Calculated properties

[BSE on r²SCAN] monoclinic H2OF3 (space group P2, monoclinic): O K-edge linear dichroism = 13.334 Mb, BSE core-exciton binding energy of the first O K-edge peak = 6.2 eV
[BSE on r²SCAN] K2(NO3)I (space group R32): O K-edge linear dichroism = 7.186 Mb, BSE core-exciton binding energy of the first O K-edge peak = 5.7 eV
[BSE on r²SCAN] HOF (space group P212121): O K-edge linear dichroism = 19.165 Mb, BSE core-exciton binding energy of the first O K-edge peak = 7.7 eV
[BSE on r²SCAN] rhombohedral RbIO3 (space group R3m, rhombohedral): O K-edge linear dichroism = 1.169 Mb, BSE core-exciton binding energy of the first O K-edge peak = 1.9 eV
[BSE on r²SCAN] monoclinic (NO)(ClF2) (space group Cm, monoclinic): O K-edge linear dichroism = 14.523 Mb, BSE core-exciton binding energy of the first O K-edge peak = 3.9 eV